First-principles data

compound; symmetry; case; theory; remark; result; observed
GaNbS4; R-3m; on the lattice of InNbS4; DFT-PBEsol; -; density of states within about 0.2 eV of the Fermi level 0.405 states/eV per atom; -
NaBaHfBiO6; F-43m, no. 216; -0.75% uniaxial deformation along [110]; DFT-r2SCAN; -; "density 7.547 g/cm³; mean distance to the nearest neighbour 2.224 Å; shortest distance from Hf to its first shell of neighbours 2.051 Å; longest distance from Hf to its first shell of neighbours 2.059 Å; mean transverse strain 0.201 %"; -
TaWCN; Pmm2, no. 25; +1.5% uniaxial deformation along [001]; DFT-PBE; -; "lattice constant a 2.865 Å; lattice constant b 2.941 Å; lattice constant c 5.175 Å; density 14.88 g/cm³; mean distance to the nearest neighbour 2.210 Å; shortest distance from Ta to its first shell of neighbours 2.247 Å"; -
Hf3S4Se2; -; atomically thin sheet, in-plane uniaxial ε = +1%, ⊥ shortest lattice translation, other dimensions kept constant; PBE0@PBE; -; electron affinity 4.34 eV; -
orthorhombic nickel germanide; -; under +2.25% shear between [001] and [010]; DFT-PBE; -; "energy relative to the unstrained cell 1.600 meV/atom; shear stress 1.618 GPa"; -
K2TaNbO6; P4/mmm, no. 123; -; HSE06@PBE; -; calculated band gap 3.59 eV; KTa0.5Nb0.5O3 (alloy): band gap 3.6 eV
L12 Mg3In; Pm-3m; -; DFT-PBE; without LO-TO splitting; highest zone-center phonon frequency 230 cm-1; -
HZO (HfZrO4); P-4m2, no. 115; under +1.12% shear between [110] and [001]; AM05; -; "energy relative to the unstrained cell 0.167 meV/atom; shear stress 0.374 GPa"; -